Computed values

Crystal & Symmetry & System & Method & Remark & Result \\
\hline
2×1-reconstructed clean Si(001) & - & reaction SiH2I2(g) → SiH2I* + I* (dissociative adsorption; the two halves go to neighbouring atoms of two dimers in one row) at whichever two nearby dimer atoms give the lowest path (bare Si and bare Si), 2.36 nm² cell & r²SCAN+rVV10 & a state with two lone dangling bonds may have a lower, spin-polarized form & ΔZPE of reaction (separated reactants → product) 0.02 eV \\
reaction Rh(acac)* → Rh* + acac* on Rh(211) & - & acac: acetylacetonate & optB88-vdW//rev-vdW-DF2 & this method puts whole depositions too far uphill & reaction energy for separately adsorbed reactants and products 0.01 eV \\
unsupported 5-cation-layer Hf0.5Zr0.5O2 (101) slab cleaved from the tetragonal P42/nmc phase & - & indexed on a 3.6 × 3.6 × 5.2 Å cell, Hf and Zr in alternate planes, with 1 × (O replaced by 2 Cl) on each face per 45 Å² cell & r²SCAN+rVV10 & not checked against measurements & expansion (+) or contraction (−) of the 1–2 cation layer spacing relative to bulk (numbering starts at the outermost layer, both faces averaged) 0.2 %; expansion (+) or contraction (−) of the 2–3 cation layer spacing relative to bulk (numbering starts at the outermost layer, both faces averaged) 0.0 % \\
monoclinic HfO2 & P21/c & Bi on Hf's site, net spin 1 μB at charge 0 and 0 μB at charge -1 & HISS & one charge is never the lowest (negative U); such values missed their lab check & energy released on relaxing charge state 0 from the equilibrium geometry of charge state -1 to its own 1.00 eV; SHR in charge state 0, from the geometry of charge state -1 17; accepting-mode phonon energy ħΩ for charge state 0, along the 0/-1 configuration coordinate 53 meV; energy released on relaxing charge state -1 from the equilibrium geometry of charge state 0 to its own 1.09 eV; SHR in charge state -1, from the geometry of charge state 0 19; accepting-mode phonon energy ħΩ for charge state -1, along the 0/-1 configuration coordinate 53 meV \\